Relaxed structures from a DFT study of Mg on Si's site at the Si core of the 90° Shockley partial in SiC (F-43m)

They can include metastable forms and reference structures, such as a clean host or a free molecule. Learned potentials proposed many of the starting structures, and made any amorphous part.

The defect in the dipole's cell (C288MgSi287), relaxed in r2SCAN:
576
Lattice="15.0888 -15.1411 0.0158 16.9147 15.1411 -0.0209 0 0 12.3218" pbc="T T T"
C 8.444 -7.886 0.013
Si 15.611 -7.258 0.005
Si 20.907 -7.252 0.004
C 15.644 -5.364 0.008
C 20.928 -5.378 0.01
Si 22.7 -4.783 0.025
Si 6.604 -4.707 0.01
Si 12.086 -4.717 0.003
Si 17.432 -4.736 0.006
C 22.752 -2.898 0.026
C 27.847 -2.914 0.005
C 6.538 -2.823 0.007
C 12.184 -2.818 0.003
C 17.534 -2.845 0.005
Si 14.026 -2.198 0.006
C 14.277 -0.311 0.006
Si 6.052 0.359 0.012
C 16.275 2.212 0.002
C 27.273 2.158 0
C 11.084 2.367 0.01
Si 18.08 2.843 -0.003
Si 12.836 2.912 0.013
C 18.153 4.732 0.002
C 23.55 4.679 0.027
C 12.874 4.774 0.013
Si 25.354 5.327 0.001
Si 9.347 5.403 0.001
Si 14.636 5.385 0.008
Si 19.951 5.353 0.004
C 9.343 7.252 0.004
C 14.64 7.26 0.008
C 19.967 7.25 0.001
Si 11.107 7.861 0.025
Si 16.405 7.892 0
Si 21.757 7.884 0.004
C 11.083 9.721 0.05
C 16.367 9.777 -0.006
C 21.733 9.784 -0.008
Si 12.83 10.36 0.006
Si 18.133 10.412 -0.012
Si 23.546 2.754 0.064
Si 24.523 -2.321 0.17
Si 10.919 0.527 0.161
C 25.056 -0.498 0.604
Si 8.82 0.524 1.249
C 26.591 -0.491 1.311
C 13.06 -12.935 1.538
Si 14.826 -12.298 1.538
C 14.743 -10.407 1.543
C 20.034 -10.362 1.53
Si 11.135 -9.806 1.548
Si 16.513 -9.776 1.541
C 11.131 -7.887 1.545
C 16.493 -7.886 1.544
C 21.777 -7.875 1.544
Si 12.931 -7.255 1.547
Si 18.263 -7.251 1.545
C 18.291 -5.368 1.547
C 7.553 -5.31 1.546
C 12.963 -5.35 1.549
Si 20.066 -4.753 1.549
Si 9.367 -4.674 1.515
Si 14.77 -4.73 1.549
C 20.147 -2.868 1.543
C 3.832 -2.813 1.545
C 9.415 -2.743 1.466
Si 11.333 -2.155 1.536
Si 16.692 -2.204 1.544
C 22.168 -0.381 1.491
C 16.926 -0.317 1.531
Si 3.493 0.341 1.543
Si 18.756 0.311 1.502
Si 30.181 0.312 1.498
C 3.27 2.228 1.523
C 18.958 2.198 1.531
C 8.459 2.333 1.496
Si 26.274 2.725 1.548
Si 20.795 2.803 1.534
Si 4.988 2.908 1.509
Si 15.429 2.853 1.547
Si 10.208 2.964 1.545
C 15.498 4.739 1.547
C 20.847 4.707 1.542
C 26.247 4.664 1.535
C 10.225 4.807 1.549
Si 6.695 5.412 1.518
Si 17.278 5.37 1.543
C 22.669 7.247 1.547
C 17.293 7.26 1.541
Si 13.751 7.879 1.55
Si 19.074 7.892 1.538
C 13.716 9.753 1.549
C 19.044 9.787 1.532
Si 15.466 10.399 1.534
Si 20.825 10.432 1.529
C 15.374 12.283 1.518
Si 17.115 12.932 1.513
C 16.896 14.822 1.497
Si 23.546 -7.286 1.556
Si 7.547 -7.239 1.557
C 23.543 -5.44 1.563
Si 25.292 -4.833 1.628
C 14.872 -2.835 1.552
Si 21.922 -2.271 1.556
Si 26.966 -2.326 1.553
Si 5.616 -2.141 1.558
C 5.355 -0.252 1.608
C 11.75 -0.298 1.601
Si 13.498 0.333 1.567
C 13.651 2.223 1.55
Si 22.656 5.325 1.566
Si 11.995 5.391 1.553
C 11.992 7.25 1.561
C 25.263 -2.991 1.716
C 24.385 2.106 1.655
Si 23.919 0.232 1.868
C 9.11 -0.282 2.926
Si 8.595 -2.113 3.034
C 29.278 -0.335 2.999
Si 21.337 0.268 3.02
Si 27.405 0.265 2.957
Si 7.575 2.962 3.034
Si 14.467 12.918 3.05
C 15.719 -12.927 3.078
Si 17.47 -12.289 3.082
C 12.054 -10.422 3.085
C 17.398 -10.403 3.082
Si 13.839 -9.784 3.083
Si 19.151 -9.76 3.08
C 8.445 -7.892 3.093
C 13.824 -7.886 3.086
C 19.132 -7.886 3.084
Si 15.61 -7.258 3.085
Si 20.894 -7.27 3.085
Si 10.238 -7.237 3.084
C 15.643 -5.365 3.088
C 20.903 -5.413 3.089
C 10.258 -5.308 3.076
Si 22.668 -4.843 3.095
Si 12.079 -4.706 3.092
Si 17.43 -4.735 3.087
Si 6.654 -4.644 3.088
C 22.675 -3.017 3.091
C 27.849 -2.901 3.099
C 12.16 -2.803 3.105
C 17.529 -2.846 3.085
C 6.652 -2.676 3.081
Si 2.868 -2.197 3.076
Si 14.019 -2.192 3.098
Si 19.322 -2.224 3.081
C 2.619 -0.309 3.058
C 14.286 -0.306 3.122
C 19.539 -0.335 3.061
Si 0.823 0.321 3.053
Si 16.098 0.325 3.093
Si 10.871 0.351 3.114
C 11.021 2.241 3.073
C 16.284 2.212 3.084
C 21.657 2.155 3.097
C 27.248 2.163 3.06
C 5.828 2.363 3.061
Si 18.087 2.841 3.077
Si 29.039 2.818 3.054
Si 12.794 2.86 3.086
C 12.849 4.739 3.09
C 18.16 4.734 3.08
C 23.547 4.678 3.127
C 7.583 4.813 3.052
Si 25.355 5.323 3.083
Si 9.343 5.409 3.084
Si 14.622 5.367 3.086
Si 19.958 5.357 3.082
C 14.631 7.246 3.087
C 9.34 7.26 3.088
C 19.978 7.262 3.078
Si 11.109 7.853 3.106
Si 16.399 7.884 3.081
Si 21.773 7.903 3.082
C 11.092 9.704 3.131
C 16.361 9.77 3.074
C 21.764 9.826 3.071
Si 12.828 10.362 3.094
Si 18.126 10.407 3.069
C 18.026 12.294 3.056
Si 6.016 0.512 3.186
Si 23.535 2.755 3.184
Si 24.356 -2.346 3.268
C 23.842 -0.512 3.732
Si 8.099 0.52 4.257
C 22.302 -0.502 4.406
C 26.735 -0.379 4.543
C 13.042 -12.939 4.615
Si 14.815 -12.303 4.62
C 14.738 -10.41 4.624
C 20.031 -10.361 4.629
Si 11.153 -9.783 4.628
Si 16.509 -9.778 4.625
C 11.141 -7.873 4.625
C 16.49 -7.888 4.626
C 21.778 -7.874 4.626
Si 18.26 -7.255 4.625
Si 23.546 -7.278 4.643
Si 7.545 -7.24 4.632
Si 12.936 -7.25 4.626
C 12.969 -5.35 4.628
C 18.286 -5.375 4.627
C 23.544 -5.424 4.648
C 7.551 -5.314 4.625
Si 20.059 -4.767 4.628
Si 9.36 -4.67 4.626
Si 14.773 -4.731 4.629
C 20.133 -2.892 4.625
C 3.806 -2.835 4.613
C 14.877 -2.839 4.633
C 9.399 -2.739 4.63
Si 21.905 -2.328 4.614
Si 26.961 -2.271 4.63
Si 16.692 -2.205 4.628
Si 5.571 -2.144 4.606
C 5.158 -0.283 4.599
C 16.926 -0.319 4.63
Si 3.412 0.328 4.618
Si 18.735 0.314 4.608
Si 30.152 0.308 4.559
C 3.257 2.226 4.608
C 13.635 2.222 4.631
C 18.945 2.203 4.621
C 8.443 2.327 4.558
Si 15.423 2.848 4.623
Si 20.775 2.817 4.622
Si 26.344 2.805 4.634
Si 4.979 2.909 4.616
Si 10.193 2.909 4.607
C 15.493 4.734 4.625
C 20.839 4.716 4.627
C 26.282 4.708 4.619
C 10.218 4.772 4.616
Si 22.649 5.337 4.647
Si 6.695 5.407 4.601
Si 11.985 5.376 4.631
Si 17.276 5.365 4.621
C 11.988 7.239 4.642
C 17.29 7.254 4.62
C 22.665 7.252 4.626
Si 13.749 7.87 4.629
Si 19.071 7.885 4.618
C 13.716 9.742 4.627
C 19.036 9.776 4.609
Si 15.462 10.396 4.613
Si 20.815 10.42 4.609
C 15.367 12.284 4.596
Si 17.108 12.931 4.592
C 16.877 14.822 4.562
Si 25.301 -4.823 4.686
C 25.278 -2.972 4.74
Si 11.285 -2.156 4.661
C 11.568 -0.269 4.717
Si 13.428 0.342 4.661
C 24.56 2.141 4.739
Si 24.99 0.259 4.952
C 7.806 -0.284 5.952
Si 21.511 0.259 6.05
C 6.524 -2.827 6.141
Si 8.3 -2.138 6.094
C 19.628 -0.339 6.107
C 29.364 -0.339 6.119
Si 0.802 0.317 6.142
Si 6.003 0.336 6.112
Si 27.571 0.263 6.078
C 5.877 2.246 6.126
C 21.689 2.156 6.138
Si 29.05 2.828 6.15
Si 7.576 2.941 6.101
C 7.58 4.795 6.133
Si 18.125 10.405 6.149
C 18.023 12.291 6.135
Si 14.473 12.908 6.138
C 15.714 -12.929 6.161
Si 17.472 -12.294 6.169
C 12.058 -10.416 6.168
C 17.399 -10.401 6.164
Si 13.842 -9.781 6.168
Si 19.152 -9.745 6.165
C 8.444 -7.886 6.175
C 13.825 -7.884 6.168
C 19.138 -7.868 6.165
Si 15.611 -7.258 6.168
Si 20.907 -7.255 6.169
Si 10.239 -7.241 6.166
C 15.643 -5.364 6.17
C 20.928 -5.38 6.172
C 10.266 -5.323 6.158
Si 22.7 -4.784 6.187
Si 6.598 -4.707 6.159
Si 12.085 -4.716 6.169
Si 17.432 -4.736 6.168
C 22.752 -2.899 6.187
C 27.846 -2.915 6.166
C 12.18 -2.82 6.177
C 17.534 -2.845 6.167
Si 2.866 -2.199 6.161
Si 14.022 -2.2 6.175
Si 19.334 -2.222 6.157
C 2.58 -0.314 6.151
C 14.268 -0.314 6.185
Si 16.08 0.323 6.164
C 16.272 2.21 6.166
C 27.272 2.157 6.163
C 11.067 2.344 6.165
Si 18.077 2.841 6.159
Si 23.546 2.754 6.225
Si 12.82 2.9 6.168
C 18.151 4.73 6.163
C 23.55 4.679 6.187
C 12.866 4.765 6.172
Si 25.354 5.327 6.162
Si 9.342 5.395 6.153
Si 14.629 5.379 6.167
Si 19.95 5.351 6.165
C 9.341 7.247 6.162
C 19.965 7.247 6.161
C 14.635 7.254 6.168
Si 11.105 7.857 6.183
Si 16.4 7.886 6.16
Si 21.755 7.881 6.163
C 11.082 9.718 6.21
C 16.36 9.771 6.154
C 21.728 9.778 6.15
Si 12.829 10.358 6.166
Si 24.523 -2.321 6.331
Si 10.883 0.504 6.311
C 25.057 -0.498 6.765
Si 8.76 0.539 7.313
C 26.592 -0.492 7.473
C 5.203 -0.374 7.534
C 9.385 -2.708 7.635
C 8.456 2.345 7.626
C 13.059 -12.936 7.702
Si 14.826 -12.301 7.705
C 14.744 -10.409 7.706
C 20.035 -10.369 7.685
Si 11.135 -9.806 7.71
Si 16.515 -9.779 7.707
C 11.131 -7.887 7.707
C 16.494 -7.888 7.707
C 21.781 -7.883 7.706
Si 12.931 -7.256 7.71
Si 18.265 -7.254 7.708
Si 23.548 -7.288 7.716
Si 7.544 -7.237 7.715
C 12.964 -5.352 7.713
C 18.292 -5.37 7.708
C 23.543 -5.441 7.723
C 7.545 -5.305 7.702
Si 20.067 -4.754 7.711
Si 9.355 -4.658 7.676
Si 14.771 -4.733 7.712
C 3.797 -2.857 7.704
C 20.148 -2.869 7.704
C 14.872 -2.837 7.717
Si 21.923 -2.272 7.716
Si 26.967 -2.327 7.714
Si 5.562 -2.162 7.667
Si 11.311 -2.159 7.704
Si 16.692 -2.207 7.706
C 22.169 -0.382 7.651
C 16.926 -0.319 7.694
Si 3.485 0.311 7.673
Si 13.471 0.332 7.74
Si 18.757 0.31 7.663
Si 30.182 0.31 7.667
C 3.281 2.214 7.68
C 13.636 2.22 7.712
C 18.957 2.197 7.692
Si 26.273 2.725 7.71
Si 15.421 2.849 7.708
Si 20.795 2.802 7.695
Si 5.016 2.884 7.689
Si 10.196 2.969 7.684
C 15.492 4.734 7.707
C 20.846 4.705 7.703
C 26.246 4.664 7.697
C 10.225 4.81 7.704
Si 22.655 5.324 7.726
Si 6.7 5.397 7.681
Si 11.992 5.391 7.709
Si 17.273 5.365 7.703
C 11.992 7.25 7.721
C 22.667 7.245 7.706
C 17.286 7.252 7.701
Si 13.75 7.877 7.709
Si 19.067 7.882 7.699
C 13.715 9.752 7.709
C 19.031 9.769 7.691
Si 15.464 10.396 7.695
Si 20.808 10.409 7.69
C 15.372 12.28 7.68
Si 17.112 12.928 7.676
C 16.894 14.819 7.67
Si 25.293 -4.834 7.788
C 11.695 -0.296 7.781
C 24.385 2.106 7.816
C 25.264 -2.991 7.877
Si 23.92 0.232 8.029
C 8.829 -0.228 9.122
Si 27.407 0.265 9.121
C 15.731 -12.931 9.241
Si 17.49 -12.303 9.24
C 12.055 -10.423 9.246
C 17.406 -10.411 9.244
Si 13.84 -9.786 9.245
Si 19.161 -9.769 9.241
C 13.825 -7.888 9.247
C 19.136 -7.891 9.246
Si 15.611 -7.26 9.247
Si 20.897 -7.275 9.246
Si 10.235 -7.234 9.244
C 15.645 -5.367 9.249
C 10.252 -5.301 9.234
Si 17.431 -4.737 9.248
Si 6.636 -4.649 9.243
C 17.532 -2.848 9.246
C 6.613 -2.692 9.23
Si 2.874 -2.21 9.237
Si 19.324 -2.225 9.242
Si 8.513 -2.129 9.201
C 2.651 -0.319 9.23
C 19.542 -0.336 9.221
C 29.282 -0.336 9.166
Si 0.848 0.316 9.222
Si 21.339 0.268 9.181
Mg 6.143 0.352 9.165
C 16.279 2.21 9.244
C 27.248 2.163 9.222
C 11 2.262 9.234
C 5.887 2.407 9.216
Si 18.085 2.839 9.237
Si 29.04 2.817 9.216
Si 12.791 2.867 9.245
Si 7.581 2.954 9.176
C 18.157 4.731 9.241
C 7.612 4.812 9.22
Si 25.354 5.324 9.244
Si 9.352 5.42 9.24
Si 14.621 5.367 9.247
Si 19.956 5.354 9.243
C 14.629 7.246 9.248
C 9.347 7.268 9.249
C 19.974 7.256 9.239
Si 16.397 7.882 9.241
Si 21.769 7.896 9.242
C 16.359 9.768 9.236
C 21.756 9.811 9.23
Si 18.124 10.403 9.229
C 18.026 12.291 9.218
Si 14.469 12.918 9.212
C 8.442 -7.888 9.253
C 20.904 -5.416 9.25
Si 22.669 -4.843 9.256
Si 12.077 -4.707 9.252
C 22.675 -3.018 9.252
C 27.85 -2.9 9.261
C 12.154 -2.804 9.266
Si 14.016 -2.195 9.259
C 14.277 -0.308 9.281
Si 16.096 0.324 9.252
Si 10.824 0.396 9.265
C 21.657 2.155 9.258
Si 23.535 2.756 9.345
C 12.846 4.742 9.251
C 23.547 4.678 9.288
Si 11.113 7.858 9.266
C 11.094 9.707 9.292
Si 12.83 10.364 9.255
Si 24.356 -2.346 9.429
C 23.843 -0.512 9.893
C 22.302 -0.502 10.567
C 26.734 -0.379 10.705
Si 30.164 0.309 10.723
Si 8.416 0.549 10.726
Si 5.024 2.888 10.745
C 16.899 14.822 10.731
C 13.047 -12.939 10.777
Si 14.823 -12.305 10.778
C 14.741 -10.412 10.784
C 20.04 -10.366 10.794
Si 11.153 -9.784 10.787
Si 16.513 -9.782 10.782
C 11.141 -7.874 10.782
C 16.492 -7.891 10.786
C 21.783 -7.876 10.788
Si 12.937 -7.251 10.786
Si 18.262 -7.258 10.784
Si 23.549 -7.276 10.803
Si 7.542 -7.238 10.794
C 12.97 -5.352 10.786
C 18.287 -5.376 10.788
C 23.546 -5.423 10.809
C 7.545 -5.308 10.786
Si 20.06 -4.767 10.787
Si 25.302 -4.821 10.847
Si 9.355 -4.671 10.784
Si 14.774 -4.733 10.788
C 20.134 -2.892 10.785
C 3.811 -2.847 10.773
C 14.88 -2.841 10.79
C 9.382 -2.73 10.784
Si 21.905 -2.328 10.774
Si 26.961 -2.27 10.791
Si 5.579 -2.153 10.794
Si 11.275 -2.16 10.816
Si 16.695 -2.206 10.786
C 16.93 -0.319 10.786
Si 3.509 0.321 10.769
Si 13.426 0.349 10.812
Si 18.738 0.314 10.767
C 3.29 2.219 10.766
C 13.63 2.227 10.789
C 18.946 2.203 10.78
C 8.462 2.34 10.764
Si 20.775 2.817 10.783
Si 26.343 2.805 10.795
Si 10.224 2.948 10.785
Si 15.423 2.85 10.783
C 15.493 4.736 10.786
C 20.839 4.716 10.788
C 26.282 4.709 10.779
C 10.225 4.793 10.782
Si 22.648 5.336 10.808
Si 6.702 5.403 10.759
Si 11.994 5.387 10.796
Si 17.276 5.365 10.782
C 11.992 7.246 10.804
C 17.289 7.254 10.781
C 22.664 7.252 10.788
Si 13.753 7.874 10.791
Si 19.07 7.884 10.779
C 13.719 9.746 10.789
C 19.037 9.774 10.77
Si 15.466 10.399 10.775
Si 20.815 10.415 10.767
C 15.373 12.287 10.759
Si 17.117 12.931 10.754
C 25.278 -2.971 10.901
C 5.247 -0.346 10.903
C 11.527 -0.26 10.855
C 24.559 2.141 10.9
Si 24.99 0.259 11.113
C 7.845 -0.304 12.232
Si 21.511 0.259 12.211
Si 27.572 0.264 12.237
C 15.725 -12.928 12.318
Si 17.482 -12.294 12.312
C 12.058 -10.415 12.327
C 17.404 -10.402 12.323
Si 13.842 -9.781 12.326
Si 19.155 -9.745 12.317
C 13.825 -7.883 12.327
C 19.139 -7.868 12.326
Si 10.241 -7.244 12.324
C 10.269 -5.328 12.312
Si 2.888 -2.193 12.315
Si 8.322 -2.171 12.287
Si 19.334 -2.221 12.317
C 2.648 -0.306 12.319
C 19.628 -0.339 12.267
C 29.364 -0.339 12.277
Si 0.835 0.32 12.303
Si 16.086 0.325 12.316
C 21.689 2.156 12.299
C 5.89 2.257 12.309
Si 29.051 2.828 12.308
Si 7.583 2.956 12.309
C 7.585 4.802 12.303
C 18.039 12.3 12.299
Si 14.474 12.909 12.299
